Calculated properties

N_O near the a-Al2O3/a-In3GaZn2O8 interface, 0.1 Å from interface 1 in a-In3GaZn2O8, coordinated by 1 Al, 1 Ga and 1 In | TASK (remark: one site in one model; a metastable level in HSE06; the glass itself may hold the carrier; includes a wider rearrangement of the stack; not converged with the cell's size; its depth differs with its charge; the same calculation in HSE06 missed its lab check) | E_t − E_v (+2/+1), a-In3GaZn2O8 1.49 eV